Computed values

PET-OMat-S (machine-learned potential) gives a neutral Cu interstitial in Rb2OsF6 (space group P-3m1) (27-atom cell, from the pure elements) an E_form of 2.25 eV.

DFT (r2SCAN) predicts that a neutral Se-on-Pb antisite (next to 2 S and 4 Se) in MgPb5S2Se4 (space group P-1) (36-atom cell, from the pure elements) (remark: doubtful: it includes the strain energy of another functional's geometry) has an E_form of 2.28 eV.

r2SCAN+SOC predicts that the neutral point defect Ga_Sb (site 1 of 3) in In5GaSb6 (space group P1, triclinic) (36-atom cell, from the pure elements) (remark: doubtful: it includes the strain energy of another functional's geometry) has an E_form of 1.35 eV.

DFT (r2SCAN) gives the neutral point defect P_In (site 2 of 6) in In6N4PAs (space group P3m1, trigonal) (36-atom cell, from the pure elements) an E_form of 1.29 eV.

DFT (r2SCAN) predicts that the neutral point defect W_Ta (next to 4 Mo, 4 Ta and 6 W) in Ta2W3Mo3 (space group Pmm2, orthorhombic) (32-atom cell, from the pure elements) has an E_form of 0.29 eV.

DFT (r2SCAN) gives the neutral point defect As_Sb (site 1 of 3) in In2Al2AsSb3 (space group P3m1, trigonal) (32-atom cell, from the pure elements) an E_form of -0.30 eV.

DFT-PBEsol gives the neutral point defect Cr_V in VCrMnGe (space group F-43m, cubic) (32-atom cell, from the pure elements) (remark: doubtful) an E_form of 0.65 eV.

DFT-PBEsol predicts that the neutral point defect Va_O (site 1 of 6) in In2CrMnO6 (space group P1, triclinic) (30-atom cell, from the pure elements) has an E_form of 4.03 eV.

vdW-DF-cx gives a neutral Se vacancy (next to 2 Hg and 2 Zn) in HgZn5Se3Te3 (space group Cm) (36-atom cell, from the pure elements) (remark: doubtful: it includes the strain energy of another functional's geometry) an E_form of 2.65 eV.

r2SCAN+SOC predicts that the neutral point defect Si_Mo in MoSi (space group P4/nmm, tetragonal) (32-atom cell, Mo-rich) has an E_form of 3.14 eV.

DFT-PBEsol gives the neutral point defect Va_Fe in Sr3Fe2GaO9 (space group P-3m1, trigonal) (45-atom cell, from the pure elements) an E_form of 6.64 eV.

DFT (r2SCAN) gives the neutral point defect Va_Ge in La6SiGe2Se3 (space group C2/m, monoclinic) (36-atom cell, from the pure elements) an E_form of 2.01 eV.

SevenNet-0 (machine-learned potential) predicts that the neutral point defect Cu_S in FeCu4S4 (space group I-42m, tetragonal) (36-atom cell, from the pure elements) has an E_form of 2.21 eV.

DFT-PBEsol predicts that the neutral point defect Zn_i in Hf5ZnSb3 (space group P63/mcm, hexagonal) (36-atom cell, from the pure elements) has an E_form of 4.35 eV.

r2SCAN+SOC predicts that a neutral Ti-on-Pt antisite (site 3 of 3) in Ti2RuPt5 (space group Pbam) (32-atom cell, from the pure elements) (remark: doubtful: it includes the strain energy of another functional's geometry) has an E_form of -0.46 eV.

DFT-PBEsol gives the neutral point defect H_i in InGa3AsSb3 (space group R3m, rhombohedral) (32-atom cell, from the pure elements) an E_form of 0.97 eV.

r2SCAN+rVV10 predicts that the neutral point defect Va_Ba (site 2 of 2) in Ba6PtS5 (space group C2/m, monoclinic) (36-atom cell, from the pure elements) (remark: doubtful: it includes the strain energy of another functional's geometry) has an E_form of 8.00 eV.

DFT-PBEsol gives the neutral point defect Ni_Zn in Ti2Ni9Zn (space group P4/mmm, tetragonal) (48-atom cell, from the pure elements) an E_form of 0.92 eV.

DFT (r2SCAN) gives the neutral point defect C_i in ZrNbGe2Sb2 (space group P4mm, tetragonal) (24-atom cell, from the pure elements) an E_form of 2.35 eV.

DFT-PBEsol gives the neutral point defect Va_Ni in BaFeNiP2 (space group C2, monoclinic) (30-atom cell, from the pure elements) an E_form of 1.67 eV.

r2SCAN+SOC gives the neutral point defect Ag_Zn (site 1 of 2) in Ag12Zn3Ga (space group P4/mmm, tetragonal) (32-atom cell, from the pure elements) (remark: doubtful: it includes the strain energy of another functional's geometry) an E_form of 0.00 eV.

r2SCAN+SOC gives a neutral Pt-on-Ge antisite (9-fold site) in Ca2PtGe2 (space group C2/m) (30-atom cell, from the pure elements) (remark: doubtful: it includes the strain energy of another functional's geometry) an E_form of 0.07 eV.

DFT (r2SCAN) gives the neutral point defect Va_Nb in Z-phase NbCrN (24-atom cell, from the pure elements) an E_form of 3.18 eV.

DFT-PBEsol predicts that a neutral Sb vacancy in La2Sb (space group P4/nmm) (24-atom cell, La-rich) has an E_form of 1.51 eV.

r2SCAN+D4 gives the neutral point defect Sb_Bi in K2Ca2SbBi (space group P4mm, tetragonal) (24-atom cell, from the pure elements) an E_form of -0.33 eV.

optB88-vdW predicts that the neutral point defect Va_Nb (site 2 of 5) in Nb14VSn (space group P4/mmm, tetragonal) (32-atom cell, from the pure elements) (remark: doubtful: it includes the strain energy of another functional's geometry) has an E_form of 2.12 eV.

DFT-PBEsol predicts that a neutral Ga-on-B antisite in Ga4BAs5 (space group R3m) (70-atom cell, from the pure elements) has an E_form of -2.13 eV.

PET-MAD-S 1.6 (machine-learned potential) gives the neutral point defect Va_Se (site 1 of 2) in Hf3Se2Te4 (space group P3m1, trigonal) (36-atom cell, from the pure elements) (remark: doubtful: it includes the strain energy of another functional's geometry) an E_form of 4.29 eV.

r2SCAN+SOC gives the neutral point defect Hg_Zn (site 4 of 4) in HgZn2SeTe2 (space group P3m1, trigonal) (36-atom cell, from the pure elements) an E_form of 0.80 eV.

r2SCAN+SOC gives a neutral F interstitial in Pb4SnS4Se (space group Cm) (30-atom cell, from the pure elements) (remark: doubtful: it includes the strain energy of another functional's geometry) an E_form of -2.23 eV.

PBEsol+D3(BJ) gives the neutral point defect Li_Zn in LiZn2GaO4 (space group I-42m, tetragonal) (32-atom cell, from the pure elements) (remark: doubtful: it includes the strain energy of another functional's geometry) an E_form of 0.82 eV.

DFT (r2SCAN) predicts that the neutral point defect Va_Al (site 2 of 4) in YZr3Al8 (space group P3m1, trigonal) (36-atom cell, from the pure elements) has an E_form of 2.60 eV.